formula  system  method  remark  quadrupole coupling C_Q of ¹⁷O [MHz]
InGaZnO4 with an amorphous structure  O atom (bonded to 3 In; 3.34 Å from the defect) at an O vacancy (charge +2; the missing O was bonded to 1 In, 1 Ga and 1 Zn; nearest metals Zn at 2.3 Å, In at 2.6 Å, Ga at 2.7 Å, Zn at 3.2 Å and In at 3.4 Å)  HSE06 on r²SCAN geometries  such values missed their lab check; a learned potential made the glass  5.31